Computed values

Compound & Space group & Case & Theory & Remark & Result \\
\hline
V_O+2H complex in a-InGaO (In:Ga = 1:1) & - & mean over sites & DD-PBE0 & a learned potential made the glass; not checked against measurements & transition level below conduction band (+2/0) -0.05 eV; transition level below conduction band (+2/0, after any downhill hop at each charge) -0.03 eV \\
quartz (O₂Si) & No. 154 & pair made of gallium at the silicon position and a hydrogen interstitial, net spin 1 μB at charge -1 and 0 μB at charge -2, in a metastable form at charge -1 & DD-r2SCAN & one charge is never the lowest (negative U); the pair isn't bound at some charges & transition level above valence band (-1/-2) 7.66 eV; transition level below conduction band (-1/-2) 2.92 eV \\
SrRuO₃/t-BaTiO₃ (P4mm)/SrRuO₃ (001) junction with SrO-terminated electrodes at zero bias (short circuit) & - & 17 cation planes thick, ending in TiO2, at -1% biaxial strain, cubic perovskite SrRuO3 strained to fit the film, abrupt single-domain model, at the interface that the polarization points toward & r2SCAN+rVV10 & not checked against measurements & areal density of contacts from the film's Ti to the electrode's O 6.5 per nm²; shortest length of contacts from the film's Ti to the electrode's O 1.83 Å; mean length of contacts from the film's Ti to the electrode's O 1.83 Å; areal density of contacts from the film's O to the electrode's Sr 26.0 per nm²; shortest length of contacts from the film's O to the electrode's Sr 2.81 Å; mean length of contacts from the film's O to the electrode's Sr 2.81 Å \\
the gas-phase reaction Mo(MeCp)(CO)2(NO) + H2 → MoH(CO)2(NO) + MeCpH & - & - & transition-state theory on ωB97M-V//PBE0-D3(BJ) & not checked against measurements; the saddle lies below the separated products; oxidative addition wasn't searched & log10 of the rate per molecule in s⁻¹ under 100 Pa of the co-reactant (200 °C) -23.1; log10 of the rate per molecule in s⁻¹ under 100 Pa of the co-reactant (300 °C) -18.1; log10 of the rate per molecule in s⁻¹ under 100 Pa of the co-reactant (400 °C) -14.8 \\
melt-quenched amorphous InGaZnO₄ (quench rate 270 K/ps) & - & O atom (bonded to 2 Ga and 2 Zn; 3.56 Å from the defect) at interstitial H (charge +1; as a hydroxyl; nearest metals Ga at 2.4 Å, Zn at 2.5 Å, Zn at 2.6 Å, In at 2.9 Å and Zn at 2.9 Å) & LAK on r2SCAN geometries & such values missed their lab check; a learned potential made the glass; includes a lasting rearrangement of the glass & quadrupole coupling C_Q of ¹⁷O -4.21 MHz \\
amorphous In-Ga-Zn oxide (In:Ga:Zn = 1:3:2) & - & O atom (bonded to 1 In, 1 Ga and 1 Zn; 2.94 Å from the defect) at interstitial H (charge -1; as H on metal; nearest metals Ga at 1.6 Å, Ga at 2.4 Å, Zn at 2.4 Å, Ga at 2.8 Å and Zn at 2.9 Å) & r²SCAN & not checked against measurements; a learned potential made the glass; usually not the lowest form at this charge; includes a lasting rearrangement of the glass; without the cell's charged background, about 0.2 eV higher per unit of positive charge; with the core hole its sign may differ & initial-state O 1s binding-energy shift (relative to its element's mean in the defect-free film) -0.17 eV; initial-state O 1s binding-energy shift (relative to the same atom without the defect) -0.11 eV \\
interstitial H in a stack of orthorhombic Hf0.5Zr0.5O2 between TiN(111) electrodes & - & 1.8 Å from the electrode's outer plane at interface 1, 6.3×10¹³ per cm² & r²SCAN & one site in one model & number of Bader electrons that the electrode gains from the defect 0.17; length of the H atom's shortest bond, to Ti 1.82 Å; Bader charge of the H atom -0.68 e \\
AlH(CH3)2 adsorbed on Al/Co-terminated CoAl(110) & - & - & r2SCAN+rVV10//rev-vdW-DF2 & the same calculation in rev-vdW-DF2 missed its lab check; some starts fell apart, so it may be short-lived; the slab's lower magnetic state isn't used & adsorption energy (negative if bound) -2.85 eV; formation energy (against Al(s), CH4(g) and H2(g)) -0.90 eV \\
diamond-cubic Ge & - & sodium interstitial, charge +1 & r²SCAN & - & distance from Na to Ge (the 4 nearest Ge) 2.61 Å; stretching force constant between Na and Ge (the 4 nearest Ge) 3.8 eV/Å²; distance from Na to Ge (the 5th to 10th nearest Ge) 2.89 Å; stretching force constant between Na and Ge (the 5th to 10th nearest Ge) 1.6 eV/Å² \\
non-crystalline TiSi₂O₆ & - & reaction Ti-O + H2O → Ti-OH + H-O of one molecule with one Ti-O bond, at one 1.75 Å bond picked for a low transition state, with the attacked Ti bonded to 4 O, and the leaving O to 2 Ti at an angle of 99° to the bond & rev-vdW-DF2 on r2SCAN+rVV10 geometries & the same calculation in r2SCAN+rVV10 missed its lab check on reaction energies; a learned potential made the glass; other bonds change too; the search is unsure in glasses with a metal; the attacked bond doesn't fully break; counted from a lower form of the glass & reaction energy (from the free gas and the empty glass, negative if favourable) -0.97 eV \\
gaseous WMe6 & - & name: hexamethyltungsten & ωB97X-D3(BJ) & - & shortest W-C distance (center to ligand) 2.132 Å; longest W-C distance (center to ligand) 2.170 Å; smallest C-W-C angle 77 degrees; largest C-W-C angle 136 degrees \\
gas-phase abstraction Ru(CH3)Cp(CO)2 + H → Ru(CH2)Cp(CO)2 + H2 & - & - & PW6B95-D3(BJ)//ωB97X-D3(BJ) & the same calculation in ωB97M-V missed its lab check on transition metals' reaction enthalpies & reaction enthalpy at 298 K -17.8 kJ/mol \\
SiCl₂OCH₃(a) → CH₃O(a) + SiCl₂(a) at the Si-terminated TaSi₂(101̄2) surface & - & - & harmonic transition-state theory on RPBE//rev-vdW-DF2 & - & log10 of the forward rate constant in s⁻¹ (200 °C) 9.5; log10 of the forward rate constant in s⁻¹ (300 °C) 10.1; log10 of the forward rate constant in s⁻¹ (400 °C) 10.6; log10 of the backward rate constant in s⁻¹ (300 °C, per site at unit coverages) 12.7 \\
SrIrO₃/t-PbTiO₃ (P4mm)/SrIrO₃ (001) junction with IrO₂-terminated electrodes at zero bias (short circuit) & - & 17 cation planes thick, ending in PbO, cubic perovskite SrIrO3 strained to fit the film, abrupt single-domain model, planes counted from the interface that the polarization points away from & r2SCAN+rVV10 & not checked against measurements & mean cation Bader charge in cation plane 13 1.43 e; mean cation Bader charge in cation plane 14 2.30 e; mean cation Bader charge in cation plane 15 1.43 e; mean cation Bader charge in cation plane 16 2.29 e; mean cation Bader charge in cation plane 17 1.43 e \\
gas-phase dissociative electron attachment e⁻ + SnMe2(vinyl) → SnMe2 + C2H3⁻ & - & - & B2GP-PLYP-D3(BJ)//ωB97X-D3(BJ) & not checked against measurements & thermochemical threshold energy at 0 K 1.40 eV \\
SiI₂(ads) on CoSi(100) with Co/Si termination & - & - & rev-vdW-DF2 & this method missed its lab check; some starts fell apart, so it may be short-lived & adsorption energy (negative if bound) -3.59 eV; formation energy (against HI(g), SiH4(g) and H2(g)) -3.68 eV \\